RPBE gives Pd at the Ir/TiN coincidence phase boundary with (111) planes facing each other and Ti-terminated TiN (one solute atom per 1.02 nm², matched at 16:13 surface cells, rotated by 13.9°, TiN strained by 0.8% and 0.8%) (remark: the same calculation in r2SCAN missed its lab check; an idealized interface, with no sites tried inside the TiN; the conductor would break within itself first) a Rice-Wang embrittlement energy per solute atom, signed negative for embrittlers and positive for cohesion enhancers, solute ending up on the Ir fracture surface of -0.32 eV.
r2SCAN + T-matrix and Boltzmann transport predicts that the point defect Ge_Al in aluminum antimonide (AlSb) (F-43m) (charge -1, Ge relaxed off the site, like an interstitial beside a vacancy, no free-carrier scattering) (remark: this method missed its lab check on dopants that give free carriers; the defect's scattering is probably a little low) has a lattice heat conductivity for 1 × 10¹⁷ defects per cubic centimetre at 300 K of 62.4 W m-1 K-1, a lattice component of the thermal conductivity at 300 K with 1 × 10¹⁸ defects per cm³ of 59.1 W m-1 K-1, a κ_L at 300 K with 1 × 10¹⁹ defects/cm³ of 42.4 W m-1 K-1, a phonon thermal conductivity at 300 K and a defect density of 1 × 10²⁰ cm⁻³ of 18.2 W m-1 K-1 and a phonon thermal conductivity at 300 K and a defect density of 1 × 10²¹ cm⁻³ of 6.59 W m-1 K-1.